OCH$_{3}$-terminated α-cristobalite SiO$_{2}$(101) (4.9 OCH$_{3}$/nm²), reaction OMe* + MoCl5 → Cl* + MoCl4(OMe), surface cell area 1.63 nm² by HSE06-D3(BJ)//r²SCAN+rVV10 (remark: not checked against measurements) → energy change of reaction from isolated reactants to adsorbed products -0.77 eV, reaction energy from the separated reactants to the separated products -0.05 eV, byproduct desorption energy, E$_{des}$ 0.72 eV
clean TiN(100), reaction C2H5S2* → C2H4 + HS* + S* at a full inhibitor layer of 1,2-ethanedithiol (bound by ethanedithiol → C2H5S2* + ½ H2; 3.4 per nm²), surface cell area 1.78 nm² by r²SCAN+rVV10 (remark: this method missed its lab check on layers' densities and losses; other bonds change too; the products may lie far above their lowest places; the reference surface relaxed to a lower form) → reaction energy excluding product desorption 0.40 eV
amorphous HfO$_{2}$ bearing 6.7 fluorine atoms per square nanometer, reaction MoCl5 → MoCl4* + Cl*, surface cell area 1.19 nm² by ωB97M-V//r²SCAN+rVV10 (remark: not checked against measurements; one patch of a glass that a learned potential made; the slab has a lower form) → reaction energy to the adsorbed products relative to the separated reactants (annealed surface) -2.51 eV
clean (111) surface of copper, reaction SiC4H11* → C4H9* + SiH* + H* at a full inhibitor layer of butylsilane (bound by SiH3(nBu) → SiC4H11* + ½ H2; 6.1 per nm²), surface cell area 1.48 nm² by rev-vdW-DF2//r²SCAN+rVV10 (remark: r2SCAN+rVV10 missed its lab check on layers' densities and losses; other bonds change too; the products may lie far above their lowest places) → reaction energy excluding product desorption 1.49 eV